First-principles data

When GeSc6SnTe4 (space group C2/m) is calculated with HSE06, the density of states within about 0.4 eV of the Fermi level is 0.357 states/eV per atom.
When P4Se3TeY8 (space group Imm2) (at 1 GPa) is calculated with PBEsol, the density of states within about 0.4 eV of the Fermi level is 0.356 states/eV per atom.
We ran r2SCAN on Ba3CaSn2O9 (space group P-3m1) (-3% biaxial strain in the (10-10) plane) and found that its density of states within about 0.4 eV of the Fermi level is 0.799 states/eV per atom, its energy relative to the unstrained cell is 17.30 meV/atom and its mean in-plane stress, positive in tension is -5.965 GPa.
We ran LDA on Ba2FeO5 (space group I4mm) (spins up-up-down) (remark: doubtful: the average over energy may be far from the value at the Fermi level itself, and can even change the other way) and found that its density of states within about 0.4 eV of the Fermi level is 0.439 states/eV per atom.